Q: What does r2SCAN+rVV10 give for a (10-10) slab of Pb3Se2Te (P-3m1) (d_slab = 11.4 Å)?
A: The surface energy per unit area is 0.53 J/m².

Task: estimate the DD-RSH-CAM result for a neutral Y vacancy in YSeF (P4/nmm) (24-atom cell) (remark: doubtful).
Answer: calculated largest gap near EF 2.034 eV, total spin moment per cell 0.500 Bohr magnetons and maximum local spin moment 0.102 Bohr magnetons

Task: estimate the PET-OMat-S (machine-learned potential) result for a (10-10) slab of Rb2AgCoCl6 (P-3m1) (d_slab = 5.9 Å).
Answer: surface energy per unit area 0.08 J/m²

Task: estimate the DFT (r2SCAN) result for neutral antisite La on the In sublattice (La_In) in La3Rh2CuIn3 (P31m) (27-atom supercell, referenced to the pure elements).
Answer: energy of formation 0.75 eV

Task: estimate the DFT (r2SCAN) result for a (010) slab of TaNiP (Pnma) (d_slab = 5.3 Å).
Answer: surface energy per unit area 2.35 J/m²

Task: estimate the MACE-MPA-0 (machine-learned potential) result for substitutional Sn on the Hg site (Sn_Hg) in wurtzite-stannite Cu2HgSiS4 (on 1 of 4 sublattice sites).
Answer: substitution energy -0.03 eV

Task: estimate the DFT-PBEsol result for a (110) slab of half-Heusler HoAuPb (d_slab = 4.8 Å).
Answer: DOS near EF (about ±0.2 eV) 1.836 states/eV per atom, degree of spin polarisation around EF -58.81 % and maximum local spin moment 3.478 Bohr magnetons

Task: estimate the DFT-PBEsol result for a (100) slab of BaNbRhAs2 (I-4m2) (d_slab = 12.2 Å).
Answer: surface energy per unit area 1.29 J/m²

Task: estimate the PBEsol+SOC result for RhNi3 (Pm-3m).
Answer: net magnetic moment μ 0.61 μB/atom

Q: What does hybrid DFT (HSE06) give for ordered Hf1.5Zr0.5Co (Pmc2_1) (remark: doubtful: it includes the strain energy of another functional's geometry)?
A: The ΔEf is -0.09 eV/atom.

Q: What does DFT (r2SCAN) give for a (10-10) slab of Y3NiSn5 (P-62m) (d_slab = 13.3 Å)?
A: The surface energy per unit area is 0.52 J/m².

Q: What does hybrid DFT (HSE06) give for a (11-20) slab of MgCdSeTe (R3m) (d_slab = 4.4 Å)?
A: The calculated minimum direct band gap is 3.332 eV.